Calculated properties

According to TASK on r2SCAN+rVV10 geometries, (001)-oriented polar orthorhombic ZrO2 (space group Pca2_1) between short-circuited titanium-terminated TiN(111) electrodes (8 cation planes thick, rock-salt TiN strained to fit the film, abrupt single-domain model, polarization counted from cubic fluorite, with 1/2 O removed for each outermost cation at its top interface) (remark: not checked against measurements; a band edge is near the Fermi level in r2SCAN+rVV10, so carriers may spill into the film; electrons in the film probably pin an interface's barrier) has an interface-averaged electron Schottky barrier in the up-polarized state minus that in the down-polarized state of -0.27 eV.